splitting of chemisorbed SiClOH into adsorbed SiOH and a chlorine adatom on Si-terminated MoSi₂(112) with the tetragonal structure; harmonic transition-state theory on optB88-vdW//rev-vdW-DF2 (remark: the same calculation in rev-vdW-DF2 missed its lab check on barriers; the surface itself rearranges; a lower minimum than the products' lies just after the saddle); log10 of the backward rate constant in s⁻¹ (300 °C, per site at unit coverages) 8.6
Ne + Ir system (two neutral atoms in free space), lowest-energy state found, classical scattering from the repulsive branch, as a function of c.m. collision energy; scalar-relativistic PBE0 (remark: not checked against measurements); momentum-transfer cross section (at 100 eV) 3.37 Å²; momentum-transfer cross section (at 300 eV) 2.04 Å²; momentum-transfer cross section (at 1000 eV) 1.07 Å²; momentum-transfer cross section (at 3000 eV) 0.532 Å²
reaction TiF(g) → Ti(g) + F(g); ωB97M-V//ωB97X-D3(BJ) (remark: not checked against measurements; a ground state's spin is unsure); bond dissociation energy at 0 K 5.74 eV
gaseous RhO, name: rhodium monoxide; binary-encounter-Bethe (BEB) theory on Hartree-Fock orbitals with an ωB97M-V threshold (remark: not checked against measurements; Hartree-Fock's electronic state may differ from DFT's); total electron-impact ionization cross section at 70 eV 7.31 Å²; total electron-impact ionization cross section at 100 eV 7.30 Å²; total electron-impact ionization cross section at 200 eV 6.14 Å²; total electron-impact ionization cross section at 500 eV 3.81 Å²; total electron-impact ionization cross section at 1000 eV 2.37 Å²
tetragonal (P42/nmc) ZrO2 with Ge on 6.25% of the cation sites and uncompensated vacancies on 1.56% of the O sites, stress-free, one quasi-random Zr30Ge2O63 cell; DFT (r2SCAN) (remark: not checked against measurements); shortest edge of the pseudocubic cell 5.088 Å; middle edge of the pseudocubic cell 5.089 Å; longest edge of the pseudocubic cell 5.226 Å
InGaZnO₄ with an amorphous structure, Ga atom (with a share of the trapped electrons; neighbours O at 1.88, 1.88, 1.90, 2.07 and 2.09 Å; nearest metal In at 2.93 Å; 2.24 Å from the defect) at an O vacancy (charge 0; the missing O was bonded to 3 In and 1 Ga; nearest metals In at 1.7 Å, In at 2.2 Å, Ga at 2.2 Å, In at 2.3 Å and Ga at 3.5 Å); DFT (r2SCAN) (remark: not checked against measurements; a learned potential made the glass; it may ionize in a larger cell; with the core hole its sign may differ); initial-state Ga 1s binding-energy shift (relative to its element's mean in the defect-free film) -0.02 eV; initial-state Ga 1s binding-energy shift (relative to the same atom without the defect) 0.25 eV
4H-SiC (P63mc), Ca on Si's site, in its lowest form at each charge; DD-r²SCAN (remark: the spin is unsure; not checked against measurements); lowest principal value of the elastic dipole (positive if it expands the crystal) (charge 0) 16.7 eV; middle principal value of the elastic dipole (positive if it expands the crystal) (charge 0) 21.1 eV; highest principal value of the elastic dipole (positive if it expands the crystal) (charge 0) 21.4 eV
aqueous equilibrium [Cu(C3H2O4)(H2O)2]⁻ ⇌ [Cu(C3H2O4)(OH)]²⁻ + H2O + H⁺, ligand, in any protonation state: malonate; r²SCAN-D4/SMD//B3LYP-D4 with no outer waters and a literature proton hydration energy (remark: the same calculation in ωB97M-V/SMD missed its lab check; the method's mean absolute error on like measurements is 4.0 log units); pKa at 25 °C 9.1
TiO₂ in the α-PbO₂ structure with 2 Ti replaced by B and 1 oxygen vacancy in a cell of 16 formula units, energetically preferred among sampled configurations, mechanically free; r²SCAN+rVV10 (remark: this method missed its lab check; these methods wrongly put other TiO2 phases below rutile; the α-PbO2-type cell's phonons weren't tested); energy relative to the rutile phase 9.1 meV per formula unit
β-N₄Si₃ (P6₃/m), Ar interstitial; hybrid DFT (HSE06) (remark: a lower state may be missing; this method missed its lab check); only stable charge 0.00 e
gaseous BMeEt, name: ethyl(methyl)boron; B2GP-PLYP-D3(BJ)//ωB97X-D3(BJ); adiabatic ionization energy 5.92 eV
adsorbed SiH₂I₂ on TMS-capped α-cristobalite SiO₂(101), 2.4 O-TMS/nm² and 2.4 OH/nm², molecular adsorption, coverage 0.61 nm⁻²; r²SCAN+rVV10 (remark: one of several forms of this termination); deformation energy of the surface 0.02 eV; deformation energy of the adsorbate 0.00 eV; interaction energy of the deformed adsorbate and surface -0.48 eV; nonlocal dispersion term of the adsorption energy -0.39 eV; zero-point energy change on adsorption 0.01 eV; highest harmonic wavenumber of the adsorbate 2253 cm-1
a free-standing (111) film of 5 cation layers cut from polar orthorhombic (Pca21) HfO2, polar axis c, 1×2 cell, with 3 × (OH⁻ added on the positive face and H⁺ added on the negative face) per 90 Å² cell; one-shot HSE06 on r²SCAN+rVV10 orbitals and geometries (remark: not checked against measurements; sensitive to the arrangement of H); change in ionisation energy from the bare film (from the bulk band edge, mean of both faces) -1.18 eV
removal of one fluorine atom from an isolated SbF₃ molecule to leave SbF₂; B2GP-PLYP-D3(BJ)//ωB97X-D3(BJ) (remark: not checked against measurements); bond dissociation energy at 0 K 4.93 eV
adsorbed Ta(CH₃O)₄N species on the N-terminated (101̄1) facet of ε-phase TaN; optB88-vdW//rev-vdW-DF2 (remark: the same calculation in rev-vdW-DF2 missed its lab check); formation energy (against Ta(s), CH4(g), H2O(g), NH3(g) and H2(g)) -4.03 eV
Langmuir–Hinshelwood step F* + NH₃* → NH₂* + HF* over silicon-terminated C49-TiSi₂(021) (a < c < b cell); harmonic transition-state theory on r²SCAN+rVV10//rev-vdW-DF2 (remark: the same calculation in rev-vdW-DF2 missed its lab check on barriers); log10 of the forward rate constant in s⁻¹ (200 °C, per site at unit coverages) 3.3; log10 of the forward rate constant in s⁻¹ (300 °C, per site at unit coverages) 5.0; log10 of the forward rate constant in s⁻¹ (400 °C, per site at unit coverages) 6.2; log10 of the backward rate constant in s⁻¹ (300 °C, per site at unit coverages) 7.6
gaseous [BeF2]2; PBE0-D3(BJ); dipole moment 0.01 D; HOMO energy -11.49 eV; theoretical HOMO-LUMO gap 10.56 eV; zero-point energy 41.8 kJ/mol; standard entropy at 298 K 315 J/(mol K); harmonic wavenumber of the strongest infrared band 1282 cm-1
W_Ga-H complex near the a-HfO₂/a-InGa₃Zn₂O₈ interface, a-InGa₃Zn₂O₈ side of interface 1, d = 1.5 Å; HISS (remark: one site in one model; one charge is only metastable; the glass itself may hold the carrier; includes a wider rearrangement of the stack; the same calculation in HSE06 missed its lab check); transition level above valence band of amorphous InGa3Zn2O8 (+3/+2) 4.80 eV; transition level above valence band of amorphous InGa3Zn2O8 (+3/+1) 4.28 eV; transition level above valence band of amorphous InGa3Zn2O8 (+1/0) 4.77 eV
aqueous conversion of [Zn(C6H5O7)(OH)(H2O)]²⁻ (distorted trigonal bipyramidal, singlet, ligand bound by 1 alcohol OH and 2 carboxyl O, protonated at coordinated alcohol O) to [Zn(C6H5O7)(OH)(H2O)2]²⁻ (square pyramidal, singlet, ligand bound by 1 alcohol OH and 1 carboxyl O, protonated at coordinated alcohol O), balanced by liquid water; ligand, in any protonation state: citrate; r²SCAN-D4/SMD//B3LYP-D4 with no outer waters (remark: not checked against measurements); standard Gibbs energy change at 25 °C 24.2 kJ/mol
cubic Al (Fm3̄m), step edge parallel to [011] between (100) terraces, 10-fold coordinated Al atom (neighbors within 3.41 Å) on the stepped (3 1̄ 1) surface with 4.3 Å wide terraces and unreconstructed single-layer steps; DFT (PBEsol); outward displacement from the bulk site (normal to the vicinal surface) 0.08 Å; mean change in its bond lengths from the bulk 0.4 %
W (110), bare, reaction [C11H19O2]* + Hf(NMe2)4 → NMe2* + [C11H19O2]Hf(NMe2)3* (Hf(NMe2)4 = tetrakis(dimethylamido)hafnium) at a full inhibitor layer of 2,2,6,6-tetramethyl-3,5-heptanedione (enol) (bound by Hthd → C11H19O2* + ½ H2; 1.3 per nm²), surface cell area 1.48 nm², p = 10 Pa; transition-state theory on rev-vdW-DF2//r²SCAN+rVV10 (remark: not checked against measurements; from a constrained structure, not a true saddle; with estimated vibrations); log10 of the rate constant of the reaction from the adsorbed state in s⁻¹ (250 °C) -39.4
tetragonal Al₂Cu (I4/mcm), freestanding 1.13 nm (110) film, [001] transport at 300 K, 11 atomic layers, two Al-terminated surfaces with an as-cut outer Al–Cu interlayer distance of 0.77 Å; PBEsol on rescaled r²SCAN geometries (remark: not checked against measurements); ballistic conductance per width 13.6 G₀/nm; ballistic conductance per cross-sectional area 0.927 ×10¹⁵ S/m²; ratio to the bulk's ballistic conductance per area 0.811; ratio to the bulk's conductivity (at the same constant relaxation time) 0.703
HF attack on a Sn(OH)₃-OSn(OH)₃ cluster representing SnO₂ with Sn–O bond rupture in aqueous medium, with 2 extra explicit water molecules and 1 M etchant, route where the new group first attaches to the metal; LC-ωPBE-D3(BJ)/SMD//B3LYP-D4 (remark: this method missed its lab check; the metal has fewer neighbors than in many solids, so may react far more easily than its film; the metal may hold too few waters; ωB97M-V's barriers on metals are below measured ones; forms with a further bridge, which can be much lower, were left out); Gibbs energy barrier at 25 °C (largest rise from the reactants or any minimum reached first) 42.9 kJ/mol; log10 of the Eyring rate per bond in s⁻¹ (25 °C, 1 mol/L of etchant) 5.3
Ar + La system (two neutral atoms in free space), for the lowest-energy unrestricted determinant found; scalar-relativistic r²SCAN; expectation value of S² (2 Å apart) 0.78; expectation value of S² (2.2 Å apart) 1.46; expectation value of S² (2.4 Å apart) 1.51; expectation value of S² (2.6 Å apart) 1.55; expectation value of S² (2.8 Å apart) 1.57; expectation value of S² (3 Å apart) 3.75